Simulation summary

Within r2SCAN, CaO2 in P63/mmc, hexagonal is found to have a calculated minimum direct band gap of 3.99 eV. Within PBE, UO2Cl2 in Pnma is found to have a calculated minimum direct band gap of 1.80 eV.